DFT results

Within PBEsol+D3, the (11-20) surface of MgZnTe2 [R3m] (4.4 Å film) is found to have an electron affinity of 2.68 eV.

When CuGaSe2 (I-42d) is measured, the electron affinity is 4 eV. the (110) chalcopyrite copper gallium selenide surface (11.9 Å film) was studied in PBE, where its electron affinity equals 4.17 eV.